First-principles data

Within DFT (PBEsol), the point defect Ti_Si^{0} in TiPd5Si (space group P4/mmm) (28-atom cell, from the pure elements) is found to have a defect formation enthalpy ΔH_f of 1.72 eV.
Within PBEsol+DMFT, a (100)-oriented RuIr2Co surface (space group I4/mmm) (7.5 Å film) is found to have a theoretical band gap of 0.00 eV.
VRu2Zn (space group Immm) was studied in AM05, where its electronic density of states near the Fermi level (within about 0.4 eV) equals 0.831 states/eV per atom.
The (001) surface of NaInSi2O6 (space group C2/c) (5.1 Å film) was studied in r2SCAN meta-GGA, where its surface formation energy equals 1.42 J/m².
Within HISS, a (10-10)-oriented Ag5Se surface (space group P-62m) (17.5 Å film) is found to have a theoretical band gap of 0.00 eV.
Within PET-MAD-S 1.6 (machine-learned potential), the point defect V_Te^{0} (site 3 of 9) in InSb5Te9 (space group P3m1) (45-atom cell, from the pure elements) (remark: doubtful: it includes the strain energy of another functional's geometry) is found to have a defect formation enthalpy ΔH_f of 1.63 eV.
a (100)-oriented FrNaH2 surface (space group P4/nmm) (13.5 Å film) was studied in HISS, where its electron affinity (EA) equals 0.81 eV.
Within r2SCAN meta-GGA, the point defect P_Ge in GeSi4 (space group I4_1/amd) (1 in 10) is found to have a substitution energy of 0.29 eV.